| Compound | Space group | Theory | Result |
|---|---|---|---|
| RaAgSCl | P4/nmm | r2SCAN meta-GGA | formation energy -1.61 eV per atom |
| Sr$_{3}$Ir | P6$_{3}$22 | TM | calculated band gap 0.00 eV |